First-principles data

With Stillinger-Weber (force field), we obtain for Zn6S5Se (Pmm2) an atomic volume of 20.4 Å^3/atom.

Calculations on TiTe2 (Fd-3m) with r2SCAN yield a lattice constant a of 11.10 Å, a density of 5.888 g/cm^3 and a ⟨d_NN⟩ of 2.781 Å. When TiTe2 (P-3m1) is measured, the density is 6.28 g/cm³.

With r2SCAN, we obtain for Li2PdAl (F-43m) (at the lattice parameters of Li2AgAl) a room-temperature resistivity of 9.9 uOhm cm.

With SCAN+rVV10, we obtain for TaTiVN3 (P3) a DOS near E_F (about ±0.4 eV) of 0.279 states/eV per atom.

Calculations on ScInGaN3 (P3m1) (+1.5% uniaxial deformation along [0001]) with TASK yield a calculated minimum direct band gap of 2.552 eV.

With PBEsol, we obtain for VIrSi (F-43m) an arithmetic mean of the Voigt and Reuss shear moduli of 82.65 GPa, a polycrystalline Young's modulus (Hill) of 220.4 GPa, an elastic stiffness constant C11 of 298.3 GPa, an elastic stiffness constant C12 of 181.4 GPa and an elastic stiffness constant C44 of 104.2 GPa.

With PBEsol, we obtain for In3GaAlN5 (R3m) (+1.5% isotropic strain within the (10-10) plane) (remark: doubtful: the gap is so narrow that the bands may be crossed or inverted) a calculated minimum direct band gap of 0.047 eV.

With PET-OMAD-S (machine-learned potential), we obtain for Cd3Sn2S3Se2 (R3m) (at 2 GPa) (remark: without LO-TO splitting) a highest optical phonon frequency at Γ of 242 1/cm.

Calculations on Cd2Mg2SeTe3 (R3m) with PBEsol (remark: doubtful) yield a total (electronic + ionic) dielectric constant of 9.7.

Calculations on ordered GaTe0.5Se0.5 (P4mm) with LDA yield an atomic volume of 22.2 Å^3/atom.

With r2SCAN, we obtain for TaW2Mo5 (I4/mmm) an atomic volume of 15.9 Å^3/atom.

Calculations on Y2CoPtC (P4/mmm) with r2SCAN yield a c-axis resistivity–mean free path product of 7.247 10⁻¹⁶ Ω m².